We ran RPA@r²SCAN on CaNiSi<sub>2</sub> [R-3m] and found that its formation energy is -0.47 eV per atom. When Ir<sub>2</sub>Ni<sub>4</sub>In<sub>2</sub>C [P4/mmm] is calculated with DFT (PBEsol), the formation energy is -0.10 eV per atom. When Sr<sub>2</sub>Rh<sub>2</sub>GeSi [P4mm] is calculated with r2SCAN meta-GGA, the formation energy is -0.81 eV per atom. When TiRuO3 [R-3m] is calculated with DFT (PBEsol), the formation energy is -0.95 eV per atom. We ran SevenNet-l3i5 (machine-learned potential) on Zr<sub>6</sub>PtSe<sub>2</sub> [P-62m] and found that its formation energy is -0.86 eV per atom. We ran HSE06 hybrid DFT on Mo2GaC [C2/m] (remark: doubtful: it includes the strain energy of another functional's geometry) and found that its formation energy is -0.09 eV per atom. When KAgGaBO<sub>4</sub> [I-4] is calculated with RPA@r²SCAN, the formation energy is -1.81 eV per atom. We ran BEEF-vdW on NbNi<sub>8</sub> [I4/mmm] (remark: doubtful: it includes the strain energy of another functional's geometry) and found that its formation energy is -0.11 eV per atom. We ran DFT (PBEsol) on MgSc3O [Pm-3m] and found that its formation energy is -1.30 eV per atom. When LuScGe<sub>2</sub>O<sub>7</sub> [C2] is calculated with r2SCAN meta-GGA, the formation energy is -2.82 eV per atom. When TaNbCo<sub>2</sub> [P2<sub>1</sub>/m] is calculated with r2SCAN meta-GGA, the formation energy is -0.11 eV per atom. We ran MS-B86bl on GeIrF6 [P3] (remark: doubtful: it includes the strain energy of another functional's geometry) and found that its formation energy is -1.46 eV per atom.